First-principles data

Formula  Method  Calculated Eg^dir [eV]
rhombohedral perovskite CsGeBr₃  r²SCAN0  2.97